Computed values

According to DFT (PBEsol), the point defect Pt_Ag (13-fold site) in AgCu2 in C2/m (1 in 12) has a DOS near EF (about ±0.4 eV) of 0.298 states/eV per atom.
At the HSE06 hybrid DFT level, the point defect S_Se in Y8SiTe3Se3 in R-3m (1 in 6) shows a DOS near EF (about ±0.4 eV) of 0.359 states/eV per atom.
According to r2SCAN meta-GGA, Hg substituting for Zn in CaCu8Zn4 in C2/m (1 in 8) has an a-axis lattice constant of 9.890 angstrom, a lattice parameter b of 8.552 angstrom, a unit-cell parameter c of 4.986 angstrom, an average distance from the dopant site to its 10 nearest neighbors of 2.669 angstrom and a change in average atomic volume of 2.882 %.
At the r2SCAN meta-GGA level, a (10-10) thin film of Y4PdZn2Al (about 7 Å thick ({211} on the underlying cubic axes), with In for the outermost Al) shows an E_vac − EF of 3.26 eV.
According to DFT (PBEsol), the (010) MgCoAs surface in Pnma (9.8 Å film) has an E_vac − EF of 4.30 eV.
At the r2SCAN meta-GGA level, the neutral point defect Vac_Ge in YAlGe2O7 in C2 (33-atom cell, from the pure elements) shows a formation energy E_f of 11.10 eV.
According to r2SCAN meta-GGA, the neutral point defect Sn_Cd in Pb2CdSnS4 in Pmm2 (32-atom cell, from the pure elements) has a formation energy E_f of 0.61 eV.
According to r2SCAN+D3(BJ), the point defect P_S in NiN2S2 in C2/m (12.5% P) has an a-axis lattice constant of 5.790 angstrom, a lattice parameter b of 3.337 angstrom and an average distance from the dopant site to its 3 nearest neighbors of 2.220 angstrom.
At the BLYP level, the point defect Hg_Al in CoAlF6 in R-3 (1 in 4) (remark: doubtful: the smearing may have much effect on the result) shows a M_tot per cell of 16.8 μB.
At the r2SCAN+rVV10 level, the (11-20) RbAlPH surface in P6_3mc (9.9 Å film) shows a calculated electronic band gap of 1.86 eV.
According to HSE06 hybrid DFT, Rb2LiDyBr6 in P4/mmm has a largest local magnetic moment (spin contribution) of 4.978 μB.
At the DFT (PBEsol) level, the neutral point defect As_In (site 3 of 7) in In7PAs4Sb2 in R3m (42-atom cell) (remark: doubtful: it relaxed to a cell whose proportions differ from the given one's by over 8%) shows a M_tot per cell of 0.110 μB and a largest local magnetic moment (spin contribution) of 0.018 μB.
At the HSEsol level, the (010) BaLa5Sb6 surface in C2/m (20.8 Å film) (remark: doubtful: the cells may differ in a second way, such as a distortion that only some of them made, so their differences needn't come from the stated change) shows a DOS near EF (about ±0.2 eV) of 0.248 states/eV per atom.
According to HSE06 hybrid DFT, the point defect Cd_Ga (site 3 of 3) in ordered Ga0.5Al0.5Sb in Pmm2 (1 in 6) has a calculated max. energy gap near EF of 0.776 eV and a calculated gap between the highest occupied and lowest unoccupied levels of 0.000 eV.
At the HSE06 hybrid DFT level, BaAl4O7 in C2/c (remark: doubtful: it includes the strain energy of another functional's geometry) shows a heat of formation of -3.21 eV/atom.
At the HSE06 hybrid DFT level, CuAl2-type Cr2B shows a DOS near EF (about ±0.4 eV) of 0.427 states/eV per atom.